Simulation summary

Hg3BeSe4 [I-42m] / HSE06+D3 / enthalpy of formation: -0.42 eV/atom
Cu16HgZn7Ge8S32 [P-42m] / r2SCANh / enthalpy of formation: -0.58 eV/atom